First-principles data

r2SCAN+rVV10 with HSE06 band edges run on Ca4Sb2O(001) [I4/mmm]/MgGeP2(110) [I-42d] heterojunction finished: valence-band edge of the film above that of the substrate = 0.80 eV, conduction-band edge of the film above that of the substrate = 0.07 eV
r2SCAN+rVV10 with HSE06 band edges run on AgInSe2(110) [I-42d]/CuAlTe2(110) [I-42d] heterojunction (remark: not checked against measurements) finished: valence-band edge of the film above that of the substrate = -0.48 eV, conduction-band edge of the film above that of the substrate = -1.71 eV
r2SCAN+rVV10 run on film of HfO2(011) [Pbca] on GeO2(10-10) [P3121] finished: closest atomic contact across the interface = 1.75 Å, interfacial dipole shift = -2.88 eV
r2SCAN+rVV10 run on TiAl(101) on Ni2B(101) (CuAl2 structure) (remark: this method failed its lab check) finished: W_sep = 4.55 J/m², work of adhesion (capped at twice the metal surface energy) = 4.09 J/m², contact angle θ = 0 degrees
r2SCAN+rVV10 with HSE06 band edges run on TeO2(110) [P41212]/YF3(101) [Pnma] heterojunction finished: valence-band edge of the film above that of the substrate = 3.84 eV, conduction-band edge of the film above that of the substrate = -2.35 eV
r²SCAN run on interface between Cu and Si(110) finished: γ_int = 0.86 J/m²
r²SCAN run on crystalline W3AlN4 on amorphous Al2O3 with 7 O/nm² between them (remark: a learned potential made the glass; this method failed its lab check) finished: effective gate work function φm,eff = 5.227 eV
r²SCAN run on interface between YCu5 and AlN(000-1) finished: γ_int = 1.54 J/m²
r2SCAN+rVV10 run on film of AuSn4(010) [Ccce] on ZrN(100) [Fm-3m] finished: W_sep = 1.41 J/m², closest atomic contact across the interface = 2.43 Å, work function difference (film minus the substrate) = 2.17 eV
r2SCAN+rVV10 with HSE06 band edges run on PdSe2 on In2Se3-oct finished: conduction-band edge of the top layer above that of the bottom layer = 1.570 eV
r2SCAN+rVV10 run on film of Ca2SiO4(100) [Pnma] on Ba3As14(010) [P21/c] finished: W_sep = 0.82 J/m², closest atomic contact across the interface = 2.63 Å, interfacial dipole shift = -3.06 eV
r²SCAN run on ScAg4 on diamond(110) finished: γ_int = 3.64 J/m²
a dielectric-dependent hybrid + SOC run on NaSbO3–PbGe0.75Zr0.25O3 heterointerface, (001) orientation, at the in-plane lattice constant of PbGe0.75Zr0.25O3 finished: valence-band edge of the first layer above that of the second layer = -1.415 eV, theoretical band gap of the first layer = 3.252 eV, theoretical band gap of the second layer = 3.245 eV
r2SCAN+rVV10 run on Ir(111) deposited on Pd2Si(10−11) finished: W_sep = 3.40 J/m², work of adhesion (capped at twice the metal surface energy) = 3.40 J/m², contact angle θ = 80 degrees, vertical distance across the interface = 1.73 Å
r2SCAN+rVV10 with HSE06 band edges run on MgO(100) [Fm-3m]/AgAlS2(101) [I-42d] heterojunction finished: valence-band edge of the film above that of the substrate = -2.20 eV, conduction-band edge of the film above that of the substrate = 1.30 eV
r2SCAN+rVV10 run on Sn(100) deposited on BeAl2O4(100) (remark: this method failed a lab check: a work of adhesion's change between two substrates) finished: W_sep = 0.87 J/m², work of adhesion (capped at twice the metal surface energy) = 0.87 J/m², contact angle θ = 62 degrees
r2SCAN+rVV10 with HSE06 band edges run on CoPt(100) [P4/mmm] on top of GeSe(001) [Pnma] (remark: this method failed a lab check: a barrier's change between two metals on one substrate) finished: n-type Schottky barrier height = 0.96 eV, p-type Schottky barrier height = 0.37 eV
r2SCAN+rVV10 with HSE06 band edges run on GeSe/PtSe2 van der Waals heterostructure finished: conduction-band edge of the top layer above that of the bottom layer = 0.779 eV
a dielectric-dependent hybrid + SOC run on KNb0.75Ta0.25O3–KTaO3 heterointerface, (001) orientation, at the in-plane lattice constant of SrTiO3 (remark: this method failed a lab check: barrier for electrons) finished: conduction-band edge of the second layer above that of the first layer = 0.579 eV
r2SCAN+rVV10 with HSE06 band edges run on Co2AlSi2(01-11) [P-3m1] on top of Cu2CdSiTe4(001) [I-42m] (remark: this method failed a lab check: a barrier's change between two metals on one substrate) finished: n-type Schottky barrier height = 0.49 eV, p-type Schottky barrier height = 0.64 eV
r2SCAN+rVV10 with HSE06 band edges run on W(110) [Im-3m] on top of La3TaO7(001) [Cmcm] (remark: this method failed a lab check: a barrier's change between two metals on one substrate) finished: n-type Schottky barrier height = 1.57 eV, p-type Schottky barrier height = 3.35 eV
r2SCAN+rVV10 run on film of Mo2N(001) [I41/amd] on Ba3Nb2O8(0001) [R-3m] (remark: this method failed a lab check: work of separation) finished: W_sep = 0.86 J/m²
r2SCAN with HSE06 band edges run on interface between ZrRh3 and InP(001) (remark: this method failed its lab check) finished: n-type Schottky barrier height = 0.39 eV, p-type Schottky barrier height = 0.95 eV
r2SCAN+rVV10 run on film of In(101) [I4/mmm] on CrB(010) [Cmcm] finished: W_sep = 3.13 J/m², closest atomic contact across the interface = 2.55 Å, work function difference (film minus the substrate) = -0.25 eV